Ni8InSn2 [#71], neutral Ni vacancy (11-fold site), 33-atom supercell, referenced to the pure elements by SevenNet-0 (machine-learned potential) => formation energy 0.61 eV
MgZr3Pd12 [#123], neutral interstitial C, 32-atom supercell, referenced to the pure elements by r2SCAN => formation energy 2.46 eV